Simulation summary

ZnInGaO₄ (IGZO) [R3m, #160], Au(Zn) center, ordered model, charge +1, no free-carrier scattering, 1e20 defects/cm³, averaged over directions by PBEsol (partly with r2SCAN force constants) + T-matrix and Boltzmann transport (remark: the same calculation in r2SCAN missed its lab check on dopants that give free carriers; the defect's scattering is probably a little low; the real, disordered material conducts heat much less well) -> κL (300 K, defect IFC perturbation only) 19.4 W/mK